Computed values

NaLiMg3Zn3Be4Sc2Se14 (space group Pm) by HSEsol -> formation energy per atom -1.23 eV per atom
Li<sub>3</sub>Mn<sub>2</sub>Al<sub>3</sub>O<sub>8</sub> (lithium manganese aluminum oxide) (space group R-3m, no. 166) by r²SCAN+U -> G 90 GPa, Young modulus 227 GPa
Ni-Cu-In-Ga compound Ni<sub>6</sub>Cu<sub>3</sub>InGa<sub>2</sub> (space group P-3m1, no. 164) by r²SCAN -> G 69 GPa, Young modulus 183 GPa
Sr2IrSi (space group R3m) by r²SCAN+rVV10 -> formation energy per atom -0.59 eV per atom